Calculated properties

[LDA] fcc gold, (111) plane strained biaxially by -0.75% (remark: doubtful): strain energy per atom = 0.942 meV atom⁻¹
[PET-MAD-S 1.6+D3(BJ) (machine-learned potential)] wurtzite zinc selenide, ε_[11̄00] = -1.5%, uniaxial: strain energy per atom = 1.225 meV atom⁻¹, tension-positive uniaxial stress = -1.178 GPa
[PET-OMat-S (machine-learned potential)] Ni₅Al₆ (space group Immm), ε_biax = +2% in the (001) plane, all other strains zero: strain energy per atom = 10.25 meV atom⁻¹, mean in-plane normal stress in the tension-positive convention = 6.101 GPa
[MACE-MPA-0 (machine-learned potential)] Ta₂Mn₃Al (space group P4/mmm), ε_biax = -3.6% in the (110) plane, all other strains zero: strain energy per atom = 60.04 meV atom⁻¹, mean in-plane normal stress in the tension-positive convention = -21.75 GPa
[GGA-PBEsol] In3Al2N2P3 (space group R3m), -2% biaxial strain in the (0001) plane: strain energy per atom = 8.829 meV atom⁻¹, mean in-plane normal stress in the tension-positive convention = -3.736 GPa
[PET-OMat-S (machine-learned potential)] Ag₃Cl₅ (space group C2/m), ε_[010] = +3%, uniaxial: strain energy per atom = 0.475 meV atom⁻¹, tension-positive uniaxial stress = 0.190 GPa
[r²SCAN] B₅N₃As₂ (space group Cm), (001) plane strained biaxially by -1%: strain energy per atom = 3.099 meV atom⁻¹, mean in-plane normal stress in the tension-positive convention = -5.461 GPa
[CHGNet 0.3.0 (machine-learned potential)] U2TlSe6 (space group Immm), +3.6% biaxial strain in the (001) plane (remark: doubtful: it relaxed to a cell whose proportions differ from the given one's by over 8%): strain energy per atom = 5.607 meV atom⁻¹, mean in-plane normal stress in the tension-positive convention = 0.998 GPa
[PET-OMat-S (machine-learned potential)] α-tellurium dioxide, (001) plane strained biaxially by +3%: strain energy per atom = 5.112 meV atom⁻¹, mean in-plane normal stress in the tension-positive convention = 1.555 GPa
[SevenNet-0 (machine-learned potential)] Ge₅Si₄C₃ (space group Pm), +1.8% shear, axes [001] and [010]: strain energy per atom = 0.495 meV atom⁻¹, shear stress τ = 0.518 GPa
[r²SCAN] CoPd₂NiSi₄ (space group Pm), (001) plane strained biaxially by -3% (remark: doubtful): strain energy per atom = 26.81 meV atom⁻¹
[GFN1-xTB (tight binding)] Ti₃HfC₄ (space group Cmmm), (001) plane strained biaxially by -1%: strain energy per atom = 2.944 meV atom⁻¹, mean in-plane normal stress in the tension-positive convention = -4.649 GPa
[MACE-MPA-0 (machine-learned potential)] Nb2CoCu (space group I4/mmm), +3% uniaxial strain along [110], other dimensions held: strain energy per atom = 9.794 meV atom⁻¹, tension-positive uniaxial stress = 6.627 GPa
[SevenNet-l3i5 (machine-learned potential)] RbCo₃O₆ (space group C2/m), (010) plane strained biaxially by -1%: strain energy per atom = 0.754 meV atom⁻¹, mean in-plane normal stress in the tension-positive convention = -0.862 GPa
[PBEsol+D3] Ca₆SnSiO₂ (space group P4/mmm), ε_biax = +2.4% in the (110) plane, all other strains zero: strain energy per atom = 11.52 meV atom⁻¹, mean in-plane normal stress in the tension-positive convention = 3.509 GPa
[SevenNet-l3i5 (machine-learned potential)] Nb₂Ni₂Zn₃ (space group C2/m), ε_[010] = +2%, uniaxial: strain energy per atom = 1.331 meV atom⁻¹, tension-positive uniaxial stress = 1.565 GPa
[r2SCAN+D3(BJ)] HfZr₃S₃Se₅ (space group Cm), +3% shear, axes [010] and [100]: strain energy per atom = 0.790 meV atom⁻¹, shear stress τ = 0.352 GPa
[r²SCAN] Au8Ag (space group I4/mmm), -1% uniaxial strain along [110] (remark: doubtful: the k-mesh, or the interpolation on it, may be too coarse): strain energy per atom = 0.764 meV atom⁻¹, tension-positive uniaxial stress = -1.431 GPa
[PET-MAD-S 1.6+D3(BJ) (machine-learned potential)] Ga2Te5 (space group Cmc21), +0.8% uniaxial strain along [100]: strain energy per atom = 0.357 meV atom⁻¹, tension-positive uniaxial stress = 0.436 GPa
[EAM (force field)] Fe₅Co₅PtNi (space group Imm2), ε_biax = +1% in the (001) plane, all other strains zero: strain energy per atom = 2.932 meV atom⁻¹, mean in-plane normal stress in the tension-positive convention = 4.037 GPa
[r2SCAN+D3(BJ)] silver aluminium selenide (space group P4̄m2), (001) plane strained biaxially by +3%: strain energy per atom = 8.291 meV atom⁻¹, mean in-plane normal stress in the tension-positive convention = 1.807 GPa
[GGA-PBEsol] Sn5Pb3Si2 (space group Imm2), -4.5% biaxial strain in the (010) plane (remark: doubtful): strain energy per atom = 26.83 meV atom⁻¹
[PET-OMat-S+D3(BJ) (machine-learned potential)] mercury(II) chloride (space group Pnma), ε_biax = +4.5% in the (100) plane, all other strains zero: strain energy per atom = 8.345 meV atom⁻¹, mean in-plane normal stress in the tension-positive convention = 0.898 GPa
[MACE-MPA-0 (machine-learned potential)] Cr3C2 (space group Cmcm), +1.2% uniaxial strain along [010]: strain energy per atom = 1.111 meV atom⁻¹, tension-positive uniaxial stress = 3.409 GPa
[GGA-PBEsol] RbLiSe (space group P4/nmm), uniaxial [100] strain of +2.4%, laterally clamped: strain energy per atom = 1.938 meV atom⁻¹, tension-positive uniaxial stress = 1.048 GPa
[r²SCAN] Hf₂Nb₂B₃ (space group C2/m), ε_biax = +2% in the (001) plane, all other strains zero (remark: doubtful): strain energy per atom = 13.70 meV atom⁻¹
[PET-OMat-S (machine-learned potential)] In₂AlSe₄ (space group I4̄), (001) plane strained biaxially by -0.75%: strain energy per atom = 0.274 meV atom⁻¹, mean in-plane normal stress in the tension-positive convention = -0.202 GPa
[SevenNet-0 (machine-learned potential)] Ba2Sr2Se3Te (space group Pmmm), +2% biaxial strain in the (001) plane: strain energy per atom = 5.911 meV atom⁻¹, mean in-plane normal stress in the tension-positive convention = 1.274 GPa
[PET-OMat-S (machine-learned potential)] NaMnPO₅ (space group P1̄), +3% shear, axes [001] and [010]: strain energy per atom = 0.957 meV atom⁻¹, shear stress τ = 0.952 GPa
[PET-OMat-S (machine-learned potential)] Y₄HfRh₅ (space group P4/mmm), ε_[001] = +0.5%, uniaxial: strain energy per atom = 0.127 meV atom⁻¹, tension-positive uniaxial stress = 0.417 GPa
[PET-OMAD-S (machine-learned potential)] Ga₂Al₂PAs₃ (space group P3m1), ε_[0001] = +2%, uniaxial: strain energy per atom = 3.647 meV atom⁻¹, tension-positive uniaxial stress = 2.612 GPa
[r2SCAN+SOC] rhombohedral LaNiO₃, ε_[11̄00] = -1.2%, uniaxial (remark: doubtful: the cells may differ in a second way, such as a distortion that only some of them made, so their differences needn't come from the stated change): strain energy per atom = -0.007 meV atom⁻¹, tension-positive uniaxial stress = -0.038 GPa